First-principles data

Calculations on ZrNbN₂ (P-6m2) with PBE yield a lattice parameter a of 3.070 Å, a cell parameter along the c axis of 5.571 Å, a volumetric mass density of 7.746 g/cm³, a mean nearest-neighbour distance of 2.237 Å, a shortest Zr–neighbor distance in the first coordination shell of 2.291 Å and a longest Zr–neighbour distance in the first coordination sphere of 2.291 Å.
With rev-vdW-DF2, we obtain for NbReS₄ (P-6m2) (at p = 1 GPa) a lattice parameter a of 3.266 Å, a cell parameter along the c axis of 11.66 Å, a volumetric mass density of 6.278 g/cm³, a mean nearest-neighbour distance of 2.432 Å, a shortest S–neighbor distance in the first coordination shell of 2.402 Å and a longest S–neighbour distance in the first coordination sphere of 2.462 Å.
Calculations on YScGa₄N₆ (Cm) (biaxially strained by +2.4% in the (001) plane) with PBE yield a lattice parameter a of 6.001 Å, a unit-cell edge length b of 10.42 Å, a cell parameter along the c axis of 5.152 Å, a volumetric mass density of 5.121 g/cm³, a mean nearest-neighbour distance of 2.022 Å and a shortest Y–neighbor distance in the first coordination shell of 2.271 Å.
With r2SCAN, we obtain for ordered Mg₀.₅Zn₀.₅ (Pm-3m) (at p = 5 GPa) a lattice parameter a of 3.178 Å, a volumetric mass density of 4.641 g/cm³, a mean nearest-neighbour distance of 2.752 Å and a minimum nearest-neighbour distance for Zn of 2.752 Å.
Calculations on Sr₂ZrTiO₆ (P4/mmm) with PBE yield a lattice parameter a of 4.079 Å, a cell parameter along the c axis of 8.088 Å, a volumetric mass density of 5.063 g/cm³ and a mean nearest-neighbour distance of 2.157 Å.
With r2SCAN, we obtain for CdZn2Te3 (C2221) (+1.5% biaxial strain in the (100) plane) a lattice parameter a of 6.168 Å, a unit-cell edge length b of 19.00 Å, a cell parameter along the c axis of 6.348 Å, a volumetric mass density of 5.589 g/cm³, a mean nearest-neighbour distance of 2.693 Å and a shortest Zn–neighbor distance in the first coordination shell of 2.662 Å.
Calculations on KLaSn2O6 (P4/mmm) with PBEsol yield a lattice parameter a of 4.048 Å, a cell parameter along the c axis of 8.176 Å, a volumetric mass density of 6.339 g/cm³, a mean nearest-neighbour distance of 2.185 Å, a shortest La–neighbor distance in the first coordination shell of 2.685 Å and a longest La–neighbour distance in the first coordination sphere of 2.862 Å.
With PBE+D3(BJ), we obtain for InGa₃Te₂Se₂ (P3m1) (at p = 4 GPa) a lattice parameter a of 3.887 Å, a cell parameter along the c axis of 15.67 Å, a volumetric mass density of 5.968 g/cm³, a mean nearest-neighbour distance of 2.534 Å, a shortest Ga–neighbor distance in the first coordination shell of 2.406 Å and a longest Ga–neighbour distance in the first coordination sphere of 2.608 Å.
Calculations on YNdO3 (P3m1) (at 2 GPa) with PBE yield a lattice parameter a of 3.726 Å, a cell parameter along the c axis of 5.959 Å, a volumetric mass density of 6.517 g/cm³, a mean nearest-neighbour distance of 2.315 Å, a shortest Y–neighbor distance in the first coordination shell of 2.216 Å and a longest Y–neighbour distance in the first coordination sphere of 2.277 Å.
Calculations on Ag2CoAl (P4/mmm) (at 2 GPa) with PBEsol yield a lattice parameter a of 3.756 Å, a cell parameter along the c axis of 3.985 Å, a volumetric mass density of 8.909 g/cm³, a mean nearest-neighbour distance of 2.656 Å, a shortest Al–neighbor distance in the first coordination shell of 2.656 Å and a longest Al–neighbour distance in the first coordination sphere of 2.738 Å.
With rVV10, we obtain for Ge₃S₄Se₂ (P-3m1) a lattice parameter a of 3.551 Å, a cell parameter along the c axis of 17.73 Å, a volumetric mass density of 4.324 g/cm³ and a mean nearest-neighbour distance of 2.505 Å.
With PBE, we obtain for Pb₃HfNb₂O₉ (Cmmm) (+1% [010] uniaxial strain) a lattice parameter a of 5.776 Å, a unit-cell edge length b of 17.60 Å, a cell parameter along the c axis of 4.099 Å, a volumetric mass density of 9.003 g/cm³, a mean nearest-neighbour distance of 2.209 Å and a shortest Nb–neighbor distance in the first coordination shell of 2.023 Å.
With PBE, we obtain for CuPt-ordered In₀.₅Ga₀.₅As (R3m) (biaxially strained by +0.8% in the (0001) plane) a lattice parameter a of 4.257 Å, a cell parameter along the c axis of 20.66 Å, a volumetric mass density of 5.138 g/cm³, a mean nearest-neighbour distance of 2.546 Å, a shortest As–neighbor distance in the first coordination shell of 2.487 Å and a longest As–neighbour distance in the first coordination sphere of 2.678 Å.
Calculations on Mg₂AgCd (Fm-3m) (at p = 8 GPa) with PBEsol yield a lattice parameter a of 6.491 Å, a volumetric mass density of 6.532 g/cm³, a mean nearest-neighbour distance of 2.811 Å, a shortest Cd–neighbor distance in the first coordination shell of 2.811 Å, a longest Cd–neighbour distance in the first coordination sphere of 2.811 Å and a relative volume change of -9.622 %.
With PBE, we obtain for Ba₂TiTaO₆ (P4/mmm) a lattice parameter a of 4.079 Å, a cell parameter along the c axis of 8.182 Å, a volumetric mass density of 7.311 g/cm³, a mean nearest-neighbour distance of 2.187 Å, a shortest Ta–neighbor distance in the first coordination shell of 2.017 Å and a longest Ta–neighbour distance in the first coordination sphere of 2.040 Å.
Calculations on Ni2PI (Cm) (+2.4% biaxial strain in the (001) plane) with PBE yield a lattice parameter a of 6.678 Å, a unit-cell edge length b of 3.803 Å, a cell parameter along the c axis of 5.988 Å, a volumetric mass density of 6.096 g/cm³, a mean nearest-neighbour distance of 2.345 Å and a shortest I–neighbor distance in the first coordination shell of 2.534 Å.
With PBE, we obtain for B₂NSb (P3m1) a lattice parameter a of 3.228 Å, a cell parameter along the c axis of 5.403 Å, a volumetric mass density of 5.362 g/cm³, a mean nearest-neighbour distance of 1.794 Å, a shortest N–neighbor distance in the first coordination shell of 1.544 Å and a longest N–neighbour distance in the first coordination sphere of 1.544 Å.
Calculations on YGaAlN₃ (Imm2) (biaxially strained by +2.4% in the (001) plane) with PBEsol yield a lattice parameter a of 3.150 Å, a unit-cell edge length b of 4.696 Å, a cell parameter along the c axis of 9.143 Å, a volumetric mass density of 5.590 g/cm³, a mean nearest-neighbour distance of 2.107 Å and a shortest Y–neighbor distance in the first coordination shell of 2.313 Å.
With rev-vdW-DF2, we obtain for Ti2S3Se (P3m1) (-1.5% biaxial strain in the (0001) plane) a lattice parameter a of 3.364 Å, a cell parameter along the c axis of 11.64 Å, a volumetric mass density of 3.943 g/cm³, a mean nearest-neighbour distance of 2.430 Å, a shortest Ti–neighbor distance in the first coordination shell of 2.388 Å and a longest Ti–neighbour distance in the first coordination sphere of 2.555 Å.
With PBE, we obtain for V₄MnGeSi₂ (I4/mcm) a lattice parameter a of 9.336 Å and a cell parameter along the c axis of 4.805 Å.
With PBEsol, we obtain for ordered Hf₀.₂₅Zr₀.₇₅O₂ (Pmm2) (+1.2% [001] uniaxial strain) a lattice parameter a of 3.574 Å, a unit-cell edge length b of 7.146 Å, a cell parameter along the c axis of 5.226 Å, a volumetric mass density of 7.218 g/cm³, a mean nearest-neighbour distance of 2.065 Å and a shortest O–neighbor distance in the first coordination shell of 2.057 Å.
Calculations on Sc₂InGaO₆ (P-3m1) (-1.5% [11-20] uniaxial strain) with PBE yield a lattice parameter a of 3.422 Å, a cell parameter along the c axis of 12.60 Å, a volumetric mass density of 4.882 g/cm³, a mean nearest-neighbour distance of 2.078 Å, a shortest In–neighbor distance in the first coordination shell of 2.227 Å and a longest In–neighbour distance in the first coordination sphere of 2.261 Å.
Calculations on In4Se3S (P3m1) with PBE+D3(BJ) yield a lattice parameter a of 3.995 Å, a cell parameter along the c axis of 16.61 Å, a volumetric mass density of 5.266 g/cm³ and a mean nearest-neighbour distance of 2.629 Å.
With PBEsol, we obtain for ZrNb2CN2 (I4/mmm) (-1.5% biaxial strain in the (110) plane) a lattice parameter a of 3.156 Å, a cell parameter along the c axis of 13.12 Å, a volumetric mass density of 8.057 g/cm³, a mean nearest-neighbour distance of 2.169 Å, a shortest N–neighbor distance in the first coordination shell of 2.193 Å and a longest N–neighbour distance in the first coordination sphere of 2.257 Å.
With PBEsol, we obtain for BaScIr₆Si₄ (P6/mmm) a lattice parameter a of 5.583 Å, a cell parameter along the c axis of 7.306 Å, a volumetric mass density of 12.19 g/cm³, a mean nearest-neighbour distance of 2.548 Å, a shortest Sc–neighbor distance in the first coordination shell of 3.223 Å and a longest Sc–neighbour distance in the first coordination sphere of 3.653 Å.
With PBE+D3(BJ), we obtain for SbVC2 (P63mc) a lattice parameter a of 3.273 Å, a cell parameter along the c axis of 13.80 Å, a volumetric mass density of 5.103 g/cm³ and a mean nearest-neighbour distance of 1.999 Å.
With PBEsol, we obtain for TiWO₅ (Pmn2₁) (biaxially strained by +0.5% in the (001) plane) a lattice parameter a of 3.810 Å, a unit-cell edge length b of 3.871 Å, a cell parameter along the c axis of 12.51 Å, a volumetric mass density of 5.610 g/cm³, a mean nearest-neighbour distance of 1.812 Å and a shortest O–neighbor distance in the first coordination shell of 1.701 Å.
With PBE, we obtain for Li7TaO6 (R3) a lattice parameter a of 5.573 Å, a cell parameter along the c axis of 14.71 Å, a volumetric mass density of 4.098 g/cm³ and a mean nearest-neighbour distance of 1.936 Å.
Calculations on Na₄CuPdF₈ (P-1) (biaxially strained by +1.2% in the (001) plane) with r2SCAN yield a lattice parameter a of 3.329 Å, a unit-cell edge length b of 5.812 Å, a cell parameter along the c axis of 9.198 Å, a volumetric mass density of 3.876 g/cm³, a mean nearest-neighbour distance of 2.038 Å and a shortest F–neighbor distance in the first coordination shell of 1.891 Å.
With PBE, we obtain for ordered Sc₀.₆Al₀.₄N (C2/m) a lattice parameter a of 10.24 Å, a unit-cell edge length b of 3.093 Å, a cell parameter along the c axis of 7.555 Å, a volumetric mass density of 4.136 g/cm³, a mean nearest-neighbour distance of 2.113 Å and an angle between the a and c axes of the conventional cell of 119.6 °.
With PBEsol, we obtain for CdZnSnGeO₆ (R3) a lattice parameter a of 5.260 Å, a cell parameter along the c axis of 14.33 Å, a volumetric mass density of 6.748 g/cm³ and a mean nearest-neighbour distance of 1.976 Å.
With PBEsol, we obtain for lead zirconate titanate 50/50 (I4mm) a lattice parameter a of 5.661 Å, a cell parameter along the c axis of 8.309 Å, a volumetric mass density of 8.100 g/cm³, a mean nearest-neighbour distance of 2.045 Å, a shortest Zr–neighbor distance in the first coordination shell of 1.934 Å and a longest Zr–neighbour distance in the first coordination sphere of 2.350 Å.